We ran RPBE on rescaled r²SCAN geometries on a suspended 0.96 nm diameter [2-1-10]-oriented nanowire of Os (P6_3/mmc) (14 atoms per repeat, 300 K, current along the wire) (remark: not checked against measurements; functionals differ widely on its moments) and found that its G_ball (ΔEF = -0.2 eV) is 13.9 G₀, its G_ball (ΔEF = -0.1 eV) is 14.6 G₀, its G_ball (ΔEF = +0.1 eV) is 15.3 G₀ and its G_ball (ΔEF = +0.2 eV) is 14.2 G₀.
We ran HSE06-D3//r²SCAN+rVV10 on Hf(NEtMe)4 adsorbed on amorphous SiO2 with 4.1 OH per nm² (coverage 0.69 per nm², intact) (remark: the same calculation in r2SCAN+rVV10 missed its lab check; one small patch, and a learned potential made the glass; the surface is metastable, as it has a lower form; at best metastable, as a reacted form is lower in r2SCAN+rVV10) and found that its adsorbate binding energy Eb (more negative = stronger binding) is -1.56 eV.